Computed values

Formula & Space group & Theory & Remark & Result & measured \\
\hline
In$_4$Ga$_4$S$_3$Se$_5$ & P3m1 & SevenNet-l3i5 (machine-learned potential) & doubtful: it includes the strain energy of another functional's geometry & formation energy -0.52 eV per atom & - \\
SnTe & P6$_3$/mmc & DFT-LDA & - & calculated smallest direct gap 0.404 eV & SnTe (Fm-3m): band gap 0.3 eV (0 K) \\